{"compound": "ZnHg4Se4Te", "space_group": "Imm2, No. 44", "method": "HSEsol", "calculated band gap Eg [eV]": 0.0}
{"compound": "CaRbCsClI3", "space_group": "Imm2, No. 44", "method": "hybrid DFT (HSE06)", "calculated band gap Eg [eV]": 5.0}
{"compound": "K2FrH3", "space_group": "P-3m1, No. 164", "method": "DD-r2SCANH", "calculated band gap Eg [eV]": 4.8}
{"compound": "InK4I3Br2", "space_group": "C2/m, No. 12", "method": "DD-r2SCANH", "calculated band gap Eg [eV]": 4.6}